NiAu7 (space group Fm-3m), neutral Au interstitial, 32-atom cell, Ni-rich by r2SCAN meta-GGA => E_f 1.95 eV
Sc5Sn2Sb (space group I4/mcm), neutral Sc vacancy (14-fold site), 32-atom cell, from the pure elements by GGA-PBEsol => E_f 1.73 eV
Ga4Se3S (space group Pmn21, No. 31), neutral H_i center, 32-atom cell, from the pure elements by r2SCAN+D3(BJ) => E_f 1.72 eV
Sr3VSi2O8 (space group P-3m1, No. 164), neutral v_Sr center (6-fold site), 42-atom cell, from the pure elements by GGA-PBEsol => E_f 3.19 eV
BaPd4SnP2 (space group P4/mmm, No. 123), neutral V_P center, 32-atom cell, from the pure elements by r2SCAN meta-GGA => E_f 1.64 eV
SrPd4In (space group F-43m), neutral Pd-on-In antisite, 24-atom cell, from the pure elements by r2SCAN+rVV10 => E_f 1.36 eV
HfTaAl4 (space group F-43m, No. 216), neutral V_Ta center, 24-atom cell, from the pure elements by PET-OMat-S (machine-learned potential) => E_f 2.29 eV
Ta3NbC2N2 (space group P3m1, No. 156), neutral C_N center (next to 4 Ta), 32-atom cell, from the pure elements by MS-B86bl => E_f 1.26 eV
NbSeBr3 (space group P2/c, No. 13), neutral V_Br center (site 3 of 3), 40-atom cell, from the pure elements by r2SCAN+D3(BJ) => E_f 2.45 eV
CsCuCdSe2 (space group C2/m, No. 12), neutral V_Cd center, 30-atom cell, from the pure elements by optPBE-vdW (remark: doubtful: it includes the strain energy of another functional's geometry) => E_f 1.82 eV
HfTi3Zn4 (space group P4/mmm), neutral Hf-on-Ti antisite (site 1 of 2), 32-atom cell, from the pure elements by DFT-LDA (remark: doubtful: it includes the strain energy of another functional's geometry) => E_f -0.25 eV
Mo2Ir3B5 (space group Imm2, No. 44), neutral V_B center (site 1 of 3), 50-atom cell, from the pure elements by r2SCAN meta-GGA => E_f 1.54 eV